First-principles data

formula & space group & case & theory & remark & result \\
\hline
Ge & Fd-3m & P on Ge's site at the perfect screw dislocation, Burgers vector 1/2⟨110⟩, line along ⟨110⟩, core structure: glide set, reconstructed with a double period, one defect per 16.1 Å of line & HSE06 on r2SCAN geometries & the same calculation in r2SCAN missed its lab check in Si; the clean core has a lower form, which was corrected for; an electronic state is unsure & defect–dislocation interaction energy, attraction counted as positive, Fermi energy 0.17 eV above the valence band edge 0.19 eV; defect–dislocation interaction energy, attraction counted as positive, Fermi energy 0.42 eV above the valence band edge 0.20 eV \\
dissociative (e,2e) reaction of gas-phase C$_{2}$H$_{5}$Cl leading to atomic H and rearranged CH$_{2}$ClCH$_{2}$⁺ & - & parent molecule: chloroethane & ωB97M-V//ωB97X-D3(BJ) & - & thermodynamic threshold energy at 0 K 11.85 eV \\
α-cristobalite SiO$_{2}$(101) slab with single (Q3) silanols at a coverage of 4.9 nm⁻² & - & N atom (in C12H34N4Zr; bonded to H, 2 C and Zr) of reacted Zr(NEtMe)4 (turned into C12H34N4Zr (with H2 from the slab, on O)), θ = 0.61 nm⁻² & HSE06 ΔSCF on r2SCAN+rVV10 geometries & its lab check passed, but had no case like this; other products may be lower & E$_{B}$(N 1s) (adsorbate-free surface E$_{vac}$ = 0, calibrated to one experimental line) 405.79 eV \\
amorphous InGaZnO$_{4}$ generated with a cooling rate of 3 K/ps & - & O atom (bonded to 1 In and 3 Ga; 2.39 Å from the defect) at an O vacancy (charge +2; the missing O was bonded to 2 In and 2 Ga; nearest metals Ga at 2.0 Å, Ga at 2.3 Å, In at 2.5 Å, In at 2.5 Å and Ga at 3.0 Å) & DFT-r2SCAN & such values missed their lab check; a learned potential made the glass & ¹⁷O quadrupole coupling C_Q (eQV_zz/h) 3.10 MHz; EFG asymmetry parameter η 0.47 \\
the aqueous cleavage of the Si-N bond of Si(NH2)3-NHSi(OH)3 (a cluster model of silicon nitride) by F⁻ & - & 3 further explicit waters, etchant at 1 mol/L, associative path & ωB97M-V/SMD//B3LYP-D4 & this method missed its lab check & E$_{el}$(reactant complex) − E$_{el}$(separated reactants) -61.4 kJ mol⁻¹; electronic energy of the Si–F bond-forming first transition state with respect to the separated reactants -26.7 kJ mol⁻¹; electronic energy of INT1 (adduct) relative to the isolated reactants -42.6 kJ mol⁻¹; ΔE(TS2, H transfer) relative to separated reactants -41.2 kJ mol⁻¹; E$_{el}$(INT2, adduct) − E$_{el}$(separated reactants) -76.5 kJ mol⁻¹; TS3 electronic energy (H transfer, vs. free reactants) -36.9 kJ mol⁻¹ \\
PF$_{3}$/CoSi$_{2}$(110), Co/Si-terminated surface & - & lateral cell area: 1.21 nm² & harmonic free energies on rev-vdW-DF2 & not checked against measurements; rough, and ignores reactions & equilibrium surface coverage at 200 °C under 10 Pa of PF$_{3}$ 3.3 per nm²; equilibrium surface coverage at 300 °C under 10 Pa of PF$_{3}$ 0.0 per nm²; equilibrium surface coverage at 400 °C under 10 Pa of PF$_{3}$ 0.0 per nm² \\
gaseous MoO2ClI & - & name: chloroiododioxomolybdenum & ωB97M-V//ωB97X-D3(BJ) & not checked against measurements; includes a large, rough spin-orbit shift & IP_ad 10.02 eV \\
Al & Fm-3m & cleavage through a sheet of S on Al sites in the (111) plane, 3.63 S per nm² or 1 per 4 primitive cells of the plane, neutral cell, cut between atomic planes 2.30 Å apart, with S on the relaxed surface after cleaving & DFT-r2SCAN & - & QTAIM atomic charge q(S) -1.59 e; minimum S-Al distance 2.297 Å; S height above the topmost host atom 0.87 Å \\